{"compound": "gaseous RuCl3Br", "system": "name: bromotrichlororuthenium", "method": "ωB97M-V//ωB97X-D3(BJ)", "remark": "a ground state's spin is unsure", "ΔE(singlet → triplet) excluding zero-point energy [eV]": 0.30, "electronic energy of the S = 2 state with respect to the S = 0 state [eV]": 0.32}
{"compound": "(10-14) MgCl2", "system": "reaction Mg(NH2)* + Cl* + NH3(g) → Mg(NH2)2* + HCl(g) at a top Mg atom (originally bonded to 5 Cl), 1.56 nm² supercell", "method": "rev-vdW-DF2//r²SCAN+rVV10", "remark": "not checked against measurements", "reaction energy for uptake of the ligand [eV]": 0.99}
{"compound": "Ru(0001), with a quarter layer of O in hcp hollows (2×2)", "system": "C atom (in C14H17Ru; bonded to 3 C and Ru; one of 2 alike) of the adsorbed product of the step Ru(EtCp)2 → C14H17Ru* + H* (Ru(EtCp)2 dissociates at a C-H bond of an ethyl's CH3), coverage 0.99 per nm²", "method": "r²SCAN ΔSCF on r²SCAN+rVV10 geometries", "remark": "not checked against measurements; the product may have lower forms; the hole is probably overscreened in this small cell", "core-level C 1s binding-energy shift (relative to C bonded to 3 C and Ru in gaseous Ru(EtCp)2, after adding the adsorbate-free surface's work function) [eV]": 0.03, "final-state (screening) part of the C 1s shift (relative to C bonded to 3 C and Ru in gaseous Ru(EtCp)2, after adding the adsorbate-free surface's work function) [eV]": -1.38}
{"compound": "amorphous InGaZnO_x (In/Ga/Zn molar ratio 2/2/1)", "system": "In atom (bonded to 5 O; 3.82 Å from the defect) at interstitial H (charge -1; as H on metal; nearest metals Ga at 1.6 Å, Ga at 2.4 Å, Zn at 2.5 Å, Zn at 3.0 Å and In at 3.5 Å)", "method": "HSE06 on r²SCAN geometries", "remark": "such values missed their lab check, which had only other elements; a learned potential made the glass; usually not the lowest form at this charge; includes a lasting rearrangement of the glass", "QCC C_Q for In-115 [MHz]": -212}